- demicheleite-(Br) (BiSBr) (Pnma): r2SCAN+D4 conduction-band effective mass 0.43 m_0
- Sc2InAl2N5 (Immm), -1.5% uniaxial strain along [100]: DFT-r2SCAN conduction-band effective mass 0.70 m_0
- cubic PbHfO3 (Pm-3m): DFT-PBEsol conduction-band effective mass 0.27 m_0
- Ga4N3Cl3, sheet, uniaxial strain ε_xx = -1%, x ∥ shortest lattice vector: PBE+D3(BJ) conduction-band effective mass 0.38 m_0
- triclinic CsSrBr3 (P1), at p = 2 GPa: DFT-PBE conduction-band effective mass 0.36 m_0
- tetragonal KLaZr2O6 (I-42m), biaxially strained by -3.6% in the (001) plane, cell otherwise fixed: DFT-r2SCAN conduction-band effective mass 1.15 m_0
- monoclinic In2Ga3AlP6 (Cm): SCAN conduction-band effective mass 0.18 m_0
- ferroelectric orthorhombic ZrO2, ε_biax = -1% in the (001) plane: DFT-PBEsol (remark: doubtful) conduction-band effective mass 1.20 m_0
- orthorhombic MgZn2Se3 (Imm2): GLLB-SC conduction-band effective mass 0.16 m_0
- tetragonal ZrOS (P4/nmm), +3% uniaxial strain along [110], other dimensions held: PW91 conduction-band effective mass 0.44 m_0
- trigonal ordered ZnS0.5Se0.5 (P3m1), ε_biax = +1% in the (0001) plane: DFT-PBE conduction-band effective mass 0.13 m_0
- 2H beta-GaSe: PBE+D3(BJ) conduction-band effective mass 0.11 m_0 [lab value: electron mass 1.6 m_e (hexagonal, along c)]
- monoclinic ordered In0.5Al0.5Sb (Cm), uniaxially strained by +1% along [001]: DFT-PBEsol conduction-band effective mass 0.04 m_0
- tetragonal TaSbV2O10 (P4), ε_biax = +0.8% in the (001) plane: RPBE conduction-band effective mass 1.23 m_0
- Sn2SSe3 (P-3m1), +1% biaxial strain in the (0001) plane: PBE+D3 conduction-band effective mass 0.31 m_0
- InGaO3 (Cm): DFT-PBE conduction-band effective mass 0.18 m_0
- β-Y2Si2O7 (C2/m), +1% uniaxial strain along [001]: DFT-r2SCAN conduction-band effective mass 0.54 m_0
- GeZr2O6 (C222): vdW-DF-C09 conduction-band effective mass 0.67 m_0
- Cd6SeSTe4 (P3), -1.2% uniaxial strain along [1-100]: DFT (LDA) (remark: doubtful: the gap is so narrow that the bands may be inverted) conduction-band effective mass 0.05 m_0
- orthorhombic Bi2WO6 (Cmce), ε = +2% along [001], all other strain components zero: DFT-PBEsol conduction-band effective mass 0.31 m_0
- α-NaOH, ε_biax = +1.5% in the (001) plane: DFT-r2SCAN conduction-band effective mass 0.51 m_0
- trigonal Tl2Al2SSe3 (P3m1), uniaxially strained by -1.6% along [1-100]: PBEsol+D3 conduction-band effective mass 0.09 m_0
- Se (P3121), -3% biaxial strain in the (0001) plane: r2SCAN+rVV10 conduction-band effective mass 0.16 m_0
- trigonal Ga2CS (P3m1): rSCAN (remark: doubtful: the cell isn't fully relaxed) conduction-band effective mass 0.40 m_0
- monoclinic ordered In0.75Al0.25N (Pm), uniaxially strained by -1% along [100]: DFT-r2SCAN conduction-band effective mass 0.11 m_0
- ordered In0.75Ga0.25S, sheet, under an in-plane biaxial strain of -1%: DFT-PBE conduction-band effective mass 0.27 m_0
- trigonal In2GaAlN4 (P3m1), ε_biax = +0.5% in the (0001) plane: DFT-PBE conduction-band effective mass 0.10 m_0
- tetragonal YTaO4 (P-4m2): DFT-PBEsol (remark: doubtful) conduction-band effective mass 0.65 m_0
- Sc2YAlO6 (R3): DFT-PBE (remark: doubtful) conduction-band effective mass 2.95 m_0
- monoclinic La2YLuO6 (Pm), uniaxially strained by -3% along [100]: DFT-PBE conduction-band effective mass 1.36 m_0
- zinc-blende GaN (F-43m): mBJ conduction-band effective mass 0.22 m_0 [lab value: electron mass 0.15 m_e (zincblende, band edge)]
- hexagonal GeTe (P6_3/mmc), at the lattice parameters of SnTe: DFT-r2SCAN conduction-band effective mass 0.12 m_0